## adsorbed layer of AlCl on Al-terminated RuAl(100), in-plane cell area 1.07 nm²
optB88-vdW//rev-vdW-DF2 results
remark: not checked against measurements
mean adsorption energy per adsorbate (negative if bound) (0.9 per nm²): -1.44 eV
mean adsorption energy per adsorbate (negative if bound) (3.7 per nm²): -2.06 eV
mean adsorption energy per adsorbate (negative if bound) (4.7 per nm²): -2.04 eV
mean adsorption energy per adsorbate (negative if bound) (5.6 per nm²): -1.98 eV
mean adsorption energy per adsorbate (negative if bound) (6.5 per nm²): -1.93 eV
mean adsorption energy per adsorbate (negative if bound) (8.4 per nm²): -1.79 eV

## adsorbed layer of N(CH3)3 on Al-terminated NiAl(100), in-plane cell area 1.0 nm²
r2SCAN+rVV10//rev-vdW-DF2 results
remark: not checked against measurements
mean adsorption energy per adsorbate (negative if bound) (1.0 per nm²): -1.28 eV
mean adsorption energy per adsorbate (negative if bound) (2.0 per nm²): -1.16 eV
mean adsorption energy per adsorbate (negative if bound) (3.0 per nm²): -1.02 eV

## an adlayer of NO on Ir(211), 1.09 nm² cell
RPBE//rev-vdW-DF2 results
mean adsorption energy per adsorbate (negative if bound) (12.8 per nm²): -1.29 eV
mean adsorption energy per adsorbate (negative if bound) (13.7 per nm²): -1.14 eV
mean adsorption energy per adsorbate (negative if bound) (14.6 per nm²): -1.00 eV
mean adsorption energy per adsorbate (negative if bound) (16.4 per nm²): -0.75 eV

## an adlayer of AlCl on Ru(0001), 1.02 nm² cell
optB88-vdW//rev-vdW-DF2 results
remark: not checked against measurements
mean adsorption energy per adsorbate (negative if bound) (1.0 per nm²): -3.00 eV
mean adsorption energy per adsorbate (negative if bound) (7.9 per nm²): -3.34 eV
mean adsorption energy per adsorbate (negative if bound) (8.8 per nm²): -3.18 eV

## an adlayer of tmeda on Ni/Si-terminated NiSi(111), 1.16 nm² cell, tmeda: tetramethylethylenediamine
RPBE//rev-vdW-DF2 results
remark: not checked against measurements
mean adsorption energy per adsorbate (negative if bound) (0.9 per nm²): 0.08 eV
mean adsorption energy per adsorbate (negative if bound) (1.7 per nm²): 0.14 eV
mean adsorption energy per adsorbate (negative if bound) (2.6 per nm²): 0.20 eV

## layer of CO adsorbed on the silicon/titanium-terminated (131) face of TiSi2 in the C54 structure (indexed with a < b < c), in-plane cell area 1.11 nm²
r2SCAN+rVV10//rev-vdW-DF2 results
remark: not checked against measurements; the surface itself rearranges; a forced packing, past saturation
mean adsorption energy per adsorbate (negative if bound) (14.5 per nm²): -0.76 eV

## C6H8 (1,3-cyclohexadiene) adlayer on Rh(211), 1.78 nm² cell, chd: 1,3-cyclohexadiene
r2SCAN+rVV10//rev-vdW-DF2 results
remark: not checked against measurements; lies above a mixture of thinner and denser layers in rev-vdW-DF2; the slab's lower magnetic state isn't used
mean adsorption energy per adsorbate (negative if bound) (2.8 per nm²): -2.62 eV

## adsorption layer of CH3 on the (210) facet of HfSi (silicon termination, cell edges b < c < a), in-plane cell area 1.07 nm²
RPBE//rev-vdW-DF2 results
remark: not checked against measurements; the surface itself rearranges; at best metastable in rev-vdW-DF2; a forced packing, past saturation
mean adsorption energy per adsorbate (negative if bound) (12.2 per nm²): -0.75 eV

## adsorbed layer of PF3 on Si-terminated Mo5Si3(110), in-plane cell area 1.01 nm²
rev-vdW-DF2 results
remark: not checked against measurements; at best metastable in rev-vdW-DF2
mean adsorption energy per adsorbate (negative if bound) (5.0 per nm²): -0.77 eV

## C6H6 adlayer on the Si-terminated WSi2(112) surface (tetragonal phase), in-plane cell area 1.66 nm²
r2SCAN+rVV10//rev-vdW-DF2 results
remark: not checked against measurements; a forced packing, past saturation; lies above a mixture of thinner and denser layers in rev-vdW-DF2
mean adsorption energy per adsorbate (negative if bound) (3.0 per nm²): -0.11 eV

## surface-bound NO on the mixed N/Ti-terminated (100) plane of TiN, in-plane cell area 1.07 nm²
rev-vdW-DF2 results
remark: not checked against measurements
mean adsorption energy per adsorbate (negative if bound) (0.9 per nm²): -1.90 eV
mean adsorption energy per adsorbate (negative if bound) (3.7 per nm²): -1.65 eV
mean adsorption energy per adsorbate (negative if bound) (7.5 per nm²): -1.64 eV
mean adsorption energy per adsorbate (negative if bound) (9.3 per nm²): -1.63 eV
mean adsorption energy per adsorbate (negative if bound) (11.2 per nm²): -1.63 eV
mean adsorption energy per adsorbate (negative if bound) (15.8 per nm²): -1.35 eV

## an adlayer of N(CH3)3 on Al-terminated Al3Ta(110), 1.4 nm² cell
optB88-vdW//rev-vdW-DF2 results
remark: not checked against measurements
mean adsorption energy per adsorbate (negative if bound) (0.7 per nm²): -1.14 eV
mean adsorption energy per adsorbate (negative if bound) (1.4 per nm²): -1.10 eV
mean adsorption energy per adsorbate (negative if bound) (2.2 per nm²): -1.05 eV
mean adsorption energy per adsorbate (negative if bound) (2.9 per nm²): -0.90 eV

## surface-bound N(CH3)3 on the (110) facet of molybdenum, in-plane cell area 1.12 nm²
RPBE//rev-vdW-DF2 results
mean adsorption energy per adsorbate (negative if bound) (0.9 per nm²): -0.13 eV
mean adsorption energy per adsorbate (negative if bound) (1.8 per nm²): -0.04 eV
mean adsorption energy per adsorbate (negative if bound) (2.7 per nm²): 0.19 eV
mean adsorption energy per adsorbate (negative if bound) (3.6 per nm²): 0.49 eV

## surface-bound CH3 on the mixed Co/Si-terminated (100) plane of CoSi, in-plane cell area 1.17 nm²
optB88-vdW//rev-vdW-DF2 results
remark: not checked against measurements; the surface itself rearranges; at best metastable in rev-vdW-DF2
mean adsorption energy per adsorbate (negative if bound) (13.7 per nm²): -1.03 eV

## CH3 adlayer on the Si-terminated MoSi2(112) surface (tetragonal phase), in-plane cell area 1.24 nm²
optB88-vdW//rev-vdW-DF2 results
remark: not checked against measurements
mean adsorption energy per adsorbate (negative if bound) (0.8 per nm²): -2.82 eV
mean adsorption energy per adsorbate (negative if bound) (3.2 per nm²): -2.74 eV
mean adsorption energy per adsorbate (negative if bound) (4.8 per nm²): -2.67 eV

## surface-bound AlCl on the (111) facet of copper, in-plane cell area 0.9 nm²
RPBE//rev-vdW-DF2 results
remark: not checked against measurements; at best metastable in rev-vdW-DF2
mean adsorption energy per adsorbate (negative if bound) (8.9 per nm²): -1.68 eV

## θ-CuAl2(001) slab with Al termination and a NH3 adsorbate layer, in-plane cell area 1.46 nm²
optB88-vdW//rev-vdW-DF2 results
remark: not checked against measurements; at best metastable in rev-vdW-DF2; the program warned about an electronic state
mean adsorption energy per adsorbate (negative if bound) (6.8 per nm²): -0.54 eV

## C6H6 adsorbate layer on the mixed Mo–N termination of β-Mo2N(001), in-plane cell area 1.62 nm²
r2SCAN+rVV10//rev-vdW-DF2 results
remark: not checked against measurements; at best metastable in rev-vdW-DF2; a forced packing, past saturation
mean adsorption energy per adsorbate (negative if bound) (3.1 per nm²): -1.62 eV
mean adsorption energy per adsorbate (negative if bound) (3.7 per nm²): -0.48 eV

## an adlayer of AlCl on Pt(111), 1.29 nm² cell
rev-vdW-DF2 results
remark: not checked against measurements; may be far too high, as forms that rebuild the surface were set aside
mean adsorption energy per adsorbate (negative if bound) (9.3 per nm²): -3.58 eV

## an adlayer of NO on Al-terminated Al3Ti(110), 1.4 nm² cell
RPBE//rev-vdW-DF2 results
remark: not checked against measurements; the surface itself rearranges
mean adsorption energy per adsorbate (negative if bound) (4.3 per nm²): -2.04 eV

## surface-bound AlCl on the mixed Al/Ir-terminated (110) plane of IrAl, in-plane cell area 1.02 nm²
r2SCAN+rVV10//rev-vdW-DF2 results
remark: not checked against measurements; the surface itself rearranges
mean adsorption energy per adsorbate (negative if bound) (9.8 per nm²): -3.29 eV

## an adlayer of NO on Al/Co-terminated CoAl(110), 0.91 nm² cell
r2SCAN+rVV10//rev-vdW-DF2 results
remark: not checked against measurements; lies above a mixture of thinner and denser layers in rev-vdW-DF2; the energy of spin polarization is rev-vdW-DF2's; the slab's lower magnetic state isn't used
mean adsorption energy per adsorbate (negative if bound) (11.0 per nm²): -2.16 eV

## an adlayer of PF3 on Co(0001), 0.85 nm² cell
optB88-vdW//rev-vdW-DF2 results
remark: not checked against measurements
mean adsorption energy per adsorbate (negative if bound) (1.2 per nm²): -1.48 eV
mean adsorption energy per adsorbate (negative if bound) (2.4 per nm²): -1.51 eV
mean adsorption energy per adsorbate (negative if bound) (3.5 per nm²): -1.54 eV
mean adsorption energy per adsorbate (negative if bound) (4.7 per nm²): -1.57 eV
mean adsorption energy per adsorbate (negative if bound) (5.9 per nm²): -1.10 eV